Simulation summary

According to DFT (r2SCAN), As4O7 [P-1, #2] has a frequency of the lowest Γ-point optical mode (negative values denote imaginary frequencies) of 42.00 cm⁻¹, an average high-frequency dielectric constant of 4.056 and a directionally averaged long-wavelength refractive index of 2.014.

According to DFT-PBEsol, AgPS [Pnma, #62] (under biaxial strain of +2.4% in the (001) plane, other dimensions fixed) has a frequency of the lowest Γ-point optical mode (negative values denote imaginary frequencies) of 28.18 cm⁻¹.

At the SevenNet-0 (machine-learned potential) level, Hf2Mn3Ir [R-3m, #166] ((11-20) plane strained biaxially by -1%) (remark: not the ground state; doubtful: it relaxed to a cell whose proportions differ from the given one's by over 8%) shows a frequency of the lowest Γ-point optical mode (negative values denote imaginary frequencies) of 78.19 cm⁻¹.

At the DFT-PBEsol level, V4Ga2CN [P-3m1, #164] shows a frequency of the lowest Γ-point optical mode (negative values denote imaginary frequencies) of 98.69 cm⁻¹, a phonon contribution to the basal-plane electrical resistivity at room temperature of 15.61 micro-ohm cm, a phonon-induced electrical resistivity in the c direction at room temperature of 91.08 micro-ohm cm, an EPC constant λ of 0.272 and a conduction-electron mean free path at room temperature of 6.293 nm.

According to DFT-PBEsol, In3AlP3Sb [R3m, #160] has a frequency of the lowest Γ-point optical mode (negative values denote imaginary frequencies) of 31.59 cm⁻¹.

According to DFT-PBEsol, ScZrTaO6 [P42nm] (-2.4% biaxial strain in the (001) plane) has a frequency of the lowest Γ-point optical mode (negative values denote imaginary frequencies) of 53.76 cm⁻¹.

According to SevenNet-l3i5 (machine-learned potential), YZrIn2 [Fm-3m, #225] has a frequency of the lowest Γ-point optical mode (negative values denote imaginary frequencies) of 105.9 cm⁻¹.

At the r²SCAN+D3(BJ) level, W2MoS6 [Cm, #8] ((001) plane strained biaxially by -1.2%) shows a frequency of the lowest Γ-point optical mode (negative values denote imaginary frequencies) of 112.3 cm⁻¹.

According to SevenNet-l3i5 (machine-learned potential), K2AuF [R-3m] has a frequency of the lowest Γ-point optical mode (negative values denote imaginary frequencies) of 55.22 cm⁻¹.

At the DFT-PBEsol level, Mo2IrRh [P4/mmm, #123] ((001) plane strained biaxially by +1.6%) shows a frequency of the lowest Γ-point optical mode (negative values denote imaginary frequencies) of 121.3 cm⁻¹.

According to HSE06+D3(BJ), AlGa3Se4F4 [P3m1] has a frequency of the lowest Γ-point optical mode (negative values denote imaginary frequencies) of 60.49 cm⁻¹.

According to DFT-PBEsol, NaCl-type GaN (under biaxial strain of -3% in the (111) plane, other dimensions fixed) has a frequency of the lowest Γ-point optical mode (negative values denote imaginary frequencies) of 317.6 cm⁻¹.

According to DFT (r2SCAN), RbSbCl3F [P1] has a frequency of the lowest Γ-point optical mode (negative values denote imaginary frequencies) of 40.47 cm⁻¹, an average high-frequency dielectric constant of 2.707 and a directionally averaged long-wavelength refractive index of 1.645.

According to hybrid DFT (HSE06), MgCu2Ga [P4/mmm, #123] has a frequency of the lowest Γ-point optical mode (negative values denote imaginary frequencies) of 78.44 cm⁻¹.

According to MACE-MPA-0 (machine-learned potential), Hf2S [P6_3/mmc, #194] ((0001) plane strained biaxially by +0.75%) has a frequency of the lowest Γ-point optical mode (negative values denote imaginary frequencies) of 61.61 cm⁻¹.

According to SOGGA11, B2PAs [P-4m2, #115] (P = 16 GPa) has a frequency of the lowest Γ-point optical mode (negative values denote imaginary frequencies) of 228.9 cm⁻¹.

According to MACE-MPA-0 (machine-learned potential), PbRuTeO6 [P312, #149] (P = 5 GPa) has a frequency of the lowest Γ-point optical mode (negative values denote imaginary frequencies) of 83.68 cm⁻¹.

At the DFT (r2SCAN) level, CdZn3STe3 [R3m] shows a frequency of the lowest Γ-point optical mode (negative values denote imaginary frequencies) of 49.85 cm⁻¹.

At the DFT (r2SCAN) level, Zn2GaAl3O8 [R-3m, #166] ((0001) plane strained biaxially by +1.2%) shows a frequency of the lowest Γ-point optical mode (negative values denote imaginary frequencies) of 183.0 cm⁻¹, an average lattice thermal conductivity at room temperature of 22.78 W m⁻¹ K⁻¹, a κ_L perpendicular to c at room temperature of 22.05 W m⁻¹ K⁻¹, a phonon thermal conductivity along the c-axis at room temperature of 24.24 W m⁻¹ K⁻¹ and a mean phonon thermal conductivity κ_ph at room temperature, excluding phonon-isotope scattering of 23.29 W m⁻¹ K⁻¹.

At the PET-MAD-S 1.6+D3(BJ) (machine-learned potential) level, SnGe [Imm2] shows a frequency of the lowest Γ-point optical mode (negative values denote imaginary frequencies) of 46.54 cm⁻¹.

According to DFT-PBEsol, CsK2PO4 [I-42m, #121] (P = 5 GPa) has a frequency of the lowest Γ-point optical mode (negative values denote imaginary frequencies) of 43.19 cm⁻¹, an average high-frequency dielectric constant of 2.745, a directionally averaged long-wavelength refractive index of 1.657 and a signed birefringence (n_ε − n_ω) of 0.008.

At the rev-vdW-DF2 level, NbAs [I41md] shows a frequency of the lowest Γ-point optical mode (negative values denote imaginary frequencies) of 145.0 cm⁻¹.

According to DFT (r2SCAN), GeMo3C3Sn [Amm2] has a frequency of the lowest Γ-point optical mode (negative values denote imaginary frequencies) of 52.52 cm⁻¹.

According to DFT (r2SCAN), InGaY2N4 [R3m, #160] has a frequency of the lowest Γ-point optical mode (negative values denote imaginary frequencies) of 44.38 cm⁻¹.

According to DFT (r2SCAN), NaAg3ZrSe4 [P-43m, #215] ((111) plane strained biaxially by -1%) has a frequency of the lowest Γ-point optical mode (negative values denote imaginary frequencies) of 33.38 cm⁻¹, an average high-frequency dielectric constant of 5.255 and a directionally averaged long-wavelength refractive index of 2.292.

At the MACE-MPA-0+D3(BJ) (machine-learned potential) level, CsKSe [F-43m] shows a frequency of the lowest Γ-point optical mode (negative values denote imaginary frequencies) of 81.01 cm⁻¹.

At the DFT-PBEsol level, ordered Mg0.5Cd0.5Se [I-42d, #122] shows a frequency of the lowest Γ-point optical mode (negative values denote imaginary frequencies) of 49.03 cm⁻¹, an average lattice thermal conductivity at room temperature of 5.086 W m⁻¹ K⁻¹, a κ_L perpendicular to c at room temperature of 4.965 W m⁻¹ K⁻¹, a phonon thermal conductivity along the c-axis at room temperature of 5.329 W m⁻¹ K⁻¹ and a mean phonon thermal conductivity κ_ph at room temperature, excluding phonon-isotope scattering of 5.197 W m⁻¹ K⁻¹.

At the DFT-PBEsol level, GaNbF6 [Fm-3m, #225] shows a frequency of the lowest Γ-point optical mode (negative values denote imaginary frequencies) of -32.73 cm⁻¹, an average high-frequency dielectric constant of 2.236, a directionally averaged long-wavelength refractive index of 1.496 and a signed birefringence (n_ε − n_ω) of 0.000.

According to PBEsol+D3(BJ), BSe [R-3m, #166] (P = 1.5 GPa) has a frequency of the lowest Γ-point optical mode (negative values denote imaginary frequencies) of 127.7 cm⁻¹.

According to DFT (r2SCAN), Al2WO6 [P-31m] (-3.6% biaxial strain in the (0001) plane, other dimensions held) has a frequency of the lowest Γ-point optical mode (negative values denote imaginary frequencies) of 285.6 cm⁻¹, an average high-frequency dielectric constant of 4.751, a directionally averaged long-wavelength refractive index of 2.180 and a signed birefringence (n_ε − n_ω) of 0.162.

At the DFT-PBEsol level, NiCu7 [Fm-3m] shows a frequency of the lowest Γ-point optical mode (negative values denote imaginary frequencies) of 124.4 cm⁻¹, an EPC constant λ of 0.089 and a conduction-electron mean free path at room temperature of 38.81 nm.

At the DFT (LDA) level, RbAgSe [P4/nmm, #129] shows a frequency of the lowest Γ-point optical mode (negative values denote imaginary frequencies) of 26.45 cm⁻¹.